Computed values

Compound	Case	Functional	Remark	Result
the aqueous conversion of [MnF2(OH)(H2O)]⁻ (distorted tetrahedral, sextet) to [MnF2(OH)]⁻ (trigonal planar, sextet)	balanced by liquid water	PBE0-D3(BJ)/SMD//B3LYP-D4 with no outer waters	not checked against measurements	standard-state Gibbs free energy change (25 °C) 13.1 kJ mol⁻¹
MoBr₄ on B-precovered Mo(110) (23.2 B/nm²)	periodic surface cell of 1.12 square nanometres	RPBE//rev-vdW-DF2	the same calculation in rev-vdW-DF2 missed its lab check on clean surfaces; an adsorbed state may be short-lived; it may split as it lands; it binds differently on the clean surface	adsorption energy difference from the bare surface (positive if weaker) 4.49 eV
amorphous Al₂O₃ film on bixbyite-phase In₂O₃(001)	O atom (bonded to 2 Al at 1.80 to 1.93 Å and 1 In at 2.20 Å; 0.2 Å into the amorphous Al2O3 from the interface) in a stack	PBEsol ΔSCF on HSE06 geometries	atoms' shifts narrowly missed their lab check; one small model of the interface; includes this model's interface dipole	core-level O 1s binding-energy shift (relative to the mean line inside the bixbyite In2O3) 0.15 eV; initial-state part of the O 1s shift (relative to the mean line inside the bixbyite In2O3) -0.57 eV; final-state (screening) part of the O 1s shift (relative to the mean line inside the bixbyite In2O3) 0.72 eV
isolated neutral Sr–Cd atom pair	lowest-lying state found, measured from the free-atom dissociation limit	scalar-relativistic MP2	not checked against measurements	E_int at R = 1 Å 213.6 eV; E_int at R = 1.1 Å 138.7 eV; E_int at R = 1.2 Å 92.64 eV; E_int at R = 1.3 Å 63.14 eV; E_int at R = 1.4 Å 43.75 eV; E_int at R = 1.5 Å 30.81 eV
the reaction Ru(Me-amd)2(CO)2* → Ru(Me-amd)2(CO)* + CO* on Ru(0001)	Me-amd: N,N'-dimethylacetamidinate	rev-vdW-DF2	this method puts whole depositions too far uphill	reaction energy with each species adsorbed separately -1.42 eV
monoclinic Ga₂O₃	oxygen–gallium divacancy, charge q = -1, host sites Ga (CN 4, d(Ga–O) = 1.84–1.87 Å), Ga (CN 4, d(Ga–O) = 1.84–1.87 Å), O (CN 3, d(O–Ga) = 1.84–1.94 Å) and Ga (CN 4, d(Ga–O) = 1.84–1.87 Å)	r²SCAN	such values missed their lab check	initial-state O 1s ΔBE referenced to the defect-free host (1 atom, distance to defect center 1.6 Å, algebraic minimum over 2 nonequivalent sites at that distance) -1.03 eV; average initial-state O 1s core-level shift (CLS, binding-energy scale) from pristine bulk for 2 atoms in the shell 1.6 Å from the defect center, higher in value of the shell's 2 environments -0.32 eV; O 1s EB(defective) − EB(pristine) in the initial-state picture for an atom 2.5 Å from the defect centre -0.96 eV; O 1s binding-energy shift from the defect-free crystal in the initial-state approximation (average of 2 atoms 2.6 Å from the defect center) -0.75 eV; O 1s EB(defective) − EB(pristine) in the initial-state picture for an atom 2.7 Å from the defect centre -1.03 eV; O 1s EB(defective) − EB(pristine) in the initial-state picture for an atom 3.4 Å from the defect centre -1.07 eV
gas-phase dissociative electron attachment e⁻ + LuMe → Lu + CH3⁻	-	CCSD(T)//ωB97X-D3(BJ)	not checked against measurements; an atom's spin-orbit lowering may be too small	thermochemical reaction threshold ΔE(0 K) 3.10 eV
amorphous SiO₂ with 4.1 OH per 100 Å² of surface	reaction APTES → SiC9H23NO3(H)* (in which the surface's O-H bond parts, with what it took from the surface in brackets; APTES = (3-aminopropyl)triethoxysilane), 1.45 nm² supercell, gas pressure 10 Pa	transition-state theory on ωB97M-V//r2SCAN+rVV10	r2SCAN+rVV10 missed its lab check on sticking probabilities; no saddle was found; one patch of a glass that a learned potential made; the product can fall back, so it assumes a further step that takes 1 s; the slab has a lower form	common logarithm of the net per-site reaction rate in s⁻¹ at 150 °C, competition from other reactions ignored 3.4; common logarithm of the net per-site reaction rate in s⁻¹ at 250 °C, competition from other reactions ignored -0.6; common logarithm of the net per-site reaction rate in s⁻¹ at 350 °C, competition from other reactions ignored -3.4; common logarithm of the net per-site reaction rate in s⁻¹ at 450 °C, competition from other reactions ignored -5.4